DFT results

Q: What does r2SCAN+rVV10 give for one He atom in amorphous SiBCN network in which 8% of the atoms are hydrogen (simulation cell Si28B24N54C8H10) (guest stationary in the most stable position of one cell, its centre 3.08 Å from the nearest atom of the empty glass, nearest guest–host pair He–H at 3.08 Å) (remark: the glass is a bond-switching model)?
A: The Bader charge of He is -0.01 e, the largest displacement of an atom of the glass is 0.01 Å and the strain energy of the glass is 0.00 eV.

Q: What does PBEsol on r2SCAN geometries give for phosphorus on a sulfur site at an I2-type (0001) stacking fault in CdS (space group P63mc) (charge state -1) (remark: not checked against measurements)?
A: The segregation energy (on the site nearest the fault plane, negative if bound, from the side of the polar fault on which the guest's energy is lower) is 0.022 eV and the segregation energy (on the lowest site near the fault, negative if bound, from the side of the polar fault on which the guest's energy is lower) is -0.002 eV.

Task: estimate the PBE0-D3(BJ) result for the gas-phase reaction GaBr3(thf) → GaBr3 + THF (thf: tetrahydrofuran) (remark: this method missed its lab check).
Answer: bond dissociation enthalpy at 298 K 102.3 kJ/mol and reaction entropy at 298 K and 1 bar 164 J/(mol K)

Q: What does scalar-relativistic PBE0 give for the isolated neutral Kr–Ta diatomic system (ΔE = E_pair − ΣE_atom, lowest electronic state identified) (remark: not checked against measurements)?
A: The interaction energy (0.8 Å apart) is 545.8 eV, the interaction energy (0.9 Å apart) is 340.8 eV and the interaction energy (1 Å apart) is 218.4 eV.

Task: estimate the HSE06-D3(BJ)//r2SCAN+rVV10 result for the reaction C2H2(g) → C2H2* (addition to dangling bonds; one C atom bonds to each site) at the two atoms of one dimer (bare Ge and bare Ge) on clean germanium (001) surface with a 2×1 reconstruction (2.56 nm² simulation cell) (remark: not checked against measurements).
Answer: adsorption energy before reaction (negative if bound) -0.56 eV and reaction energy (from the separated reactants to the product) -2.05 eV

Task: estimate the binary-encounter-Bethe (BEB) theory on Hartree-Fock orbitals with an ωB97M-V threshold result for gaseous GaOF (name: fluorooxogallium) (remark: not checked against measurements).
Answer: total electron-impact ionization cross section at 12 eV 0.197 Å², total electron-impact ionization cross section at 15 eV 0.742 Å², total electron-impact ionization cross section at 20 eV 1.67 Å², total electron-impact ionization cross section at 30 eV 3.19 Å², total electron-impact ionization cross section at 50 eV 4.71 Å² and total electron-impact ionization cross section at 70 eV 5.29 Å²

Q: What does PBEsol give for P on Si's site in 3C-SiC (space group F-43m) (charge +1)?
A: The on-site force constant of P (in any direction) is 29.5 eV/Å².

Q: What does HSE06 give for a Sn vacancy next to a F substitutional on O in rutile SnO2 (space group P42/mnm) (energetically preferred configuration in each charge state) (remark: not checked against measurements)?
A: The relaxation volume (charge -3, Fermi level at the valence band top) is 9.3 Å³, the relaxation volume (charge -3, Fermi level at the conduction band bottom) is -17.2 Å³, the slope of the formation energy with tensile biaxial strain in the (001) plane (charge -3, Fermi level at the valence band top) is -197 meV/% and the slope of the formation energy with tensile strain under uniaxial stress along [100] (charge -3, Fermi level at the valence band top) is -41 meV/%.

Task: estimate the r2SCAN+rVV10 result for wurtzite AlN with La on 25% of the cation sites (stress-free, one quasi-random Al36La12N48 cell, lowest unconstrained path found for polarization reversal in 48 formula units) (remark: not checked against measurements).
Answer: switching barrier 51.6 meV per formula unit

Q: What does dielectric-dependent range-separated hybrid r2SCAN give for copper atom replacing tungsten in a free-standing 2H-WSe2 monolayer (remark: such values missed their lab check)?
A: The transition level above valence band (+1/0) is 0.44 eV, the transition level below conduction band (+1/0) is 2.14 eV, the transition level relative to the vacuum level (+1/0) is -5.33 eV, the transition level above valence band (0/-1) is 1.40 eV, the transition level below conduction band (0/-1) is 1.18 eV and the transition level relative to the vacuum level (0/-1) is -4.37 eV.

Task: estimate the r²SCAN result for interstitial F next to an Al substitutional on Ga in alpha-GaN (charge +1, Cs symmetry, atom: the defect's F, with 1 N and 1 Al as neighbours).
Answer: on-site force constant (stiffest axis, with all other atoms held) 26.8 eV/Å², on-site force constant (middle axis, with all other atoms held) 4.56 eV/Å² and on-site force constant (softest axis, with all other atoms held) 1.01 eV/Å²

Q: What does RPBE-D3//r2SCAN+rVV10 give for phenol adsorbed on amorphous Al2O3 with 7.2 OH per nm² (coverage 0.90 per nm², intact) (remark: not checked against measurements; one small patch, and a learned potential made the glass; the surface is metastable, as it has a lower form)?
A: The adsorption energy (negative if bound) is -1.14 eV.